Simulation summary

With DFT (PBEsol), we obtain for intermetallic Sr2Pd2Ag in C2/c a ΔE_f of -0.50 eV per atom. With PET-OMat-S (machine-learned potential), we obtain for intermetallic Ni4In in Imma a ΔE_f of 0.00 eV per atom. With MACE-MPA-0 (machine-learned potential), we obtain for intermetallic MnCo2Pd4Pt in Fmm2 a ΔE_f of -0.05 eV per atom. Calculations on intermetallic IrCu6 in R-3m with BEEF-vdW yield a ΔE_f of 0.09 eV per atom. With r²SCAN+rVV10, we obtain for tantalum cobalt silicide (TaCoSi) in F-43m a ΔE_f of -0.62 eV per atom. With SOGGA, we obtain for ZrMoSeTe3 in P3m1 (remark: doubtful: it includes the strain energy of another functional's geometry) a ΔE_f of -0.57 eV per atom. With SevenNet-0 (machine-learned potential), we obtain for RuCo4Ni3 in Pmm2 a ΔE_f of 0.08 eV per atom. With r2SCAN meta-GGA, we obtain for Pt2SrSbGe in P4/nmm a ΔE_f of -0.82 eV per atom. With RPA@r²SCAN, we obtain for zinc hafnium oxide (ZnHfO3) in R3c (remark: doubtful: it includes the strain energy of another functional's geometry) a ΔE_f of -2.90 eV per atom. With r²SCAN-L, we obtain for TaNi3Si2 in C2/m (remark: doubtful: it includes the strain energy of another functional's geometry) a ΔE_f of -0.44 eV per atom. With MS2, we obtain for SrIn2S4 (strontium indium sulfide) in I422 (remark: doubtful: it includes the strain energy of another functional's geometry) a ΔE_f of -1.14 eV per atom. With r²SCAN+rVV10, we obtain for Lu2Ge2O5 in P-3m1 a ΔE_f of -2.29 eV per atom. Calculations on cobalt lithium silicide (Co2LiSi) in Fm-3m with DFT (PBEsol) yield a ΔE_f of -0.46 eV per atom. Calculations on magnesium silver arsenide (MgAg4As2) in R-3m with LAK (remark: doubtful: it includes the strain energy of another functional's geometry) yield a ΔE_f of 0.02 eV per atom. Calculations on intermetallic Cd2LaPt in Cmcm with r²SCAN+SOC (remark: doubtful: it includes the strain energy of another functional's geometry) yield a ΔE_f of -0.74 eV per atom. Calculations on thallium copper selenide (Tl2Cu3Se4) in Fmmm with r2SCAN meta-GGA (remark: doubtful: it includes the strain energy of another functional's geometry) yield a ΔE_f of -0.17 eV per atom. Calculations on Ir7Mn2 in P-31m with HSE06 hybrid DFT (remark: not the ground state; doubtful) yield a ΔE_f of -0.15 eV per atom. Calculations on ScTi2FeO6 in R3 with MS0 (remark: doubtful: it includes the strain energy of another functional's geometry) yield a ΔE_f of -2.94 eV per atom. With DFT (PBEsol), we obtain for yttrium copper cobalt germanide (YCuCoGe2) in I-4m2 a ΔE_f of -0.57 eV per atom. Calculations on lanthanum zirconium silver nitride (LaZrAgN) in Cmcm with OFR2 (remark: doubtful: it includes the strain energy of another functional's geometry) yield a ΔE_f of -1.06 eV per atom. Calculations on As4Te3 in R-3m with rev-vdW-DF2 yield a ΔE_f of 0.01 eV per atom. Calculations on CdSiCl6 in R-3 with SevenNet-0+D3(BJ) (machine-learned potential) yield a ΔE_f of -1.09 eV per atom. With RPA@r²SCAN, we obtain for silver titanium nitride (Ag2TiN2) in P-3m1 a ΔE_f of -0.20 eV per atom. Calculations on scandium carbide (Sc5C) in R-3m with TM (remark: doubtful: it includes the strain energy of another functional's geometry) yield a ΔE_f of -0.21 eV per atom. With revTPSS, we obtain for palladium antimonide (Pd3Sb) in Pm-3m a ΔE_f of -0.43 eV per atom. Calculations on Ca2ZrSnO6 in Pmm2 with SevenNet-l3i5 (machine-learned potential) yield a ΔE_f of -2.61 eV per atom. With DFT (PBEsol), we obtain for intermetallic Al3RhCo4Ir4 in P2/m a ΔE_f of -0.30 eV per atom. Calculations on CHN in I4mm with rVV10 yield a ΔE_f of 0.21 eV per atom. Calculations on TiIrCoCu in Pmmm with DFT (PBEsol) yield a ΔE_f of -0.40 eV per atom. Calculations on Hg2Cd6S7Se in P3m1 with DFT (PBEsol) yield a ΔE_f of -0.50 eV per atom. With DFT-LDA, we obtain for C2H7ClN4O4Se in P-1 (remark: doubtful: it includes the strain energy of another functional's geometry) a ΔE_f of -0.47 eV per atom. Calculations on intermetallic AgIr2Cu21 in P2/m with DFT-LDA (remark: doubtful: it includes the strain energy of another functional's geometry) yield a ΔE_f of 0.09 eV per atom.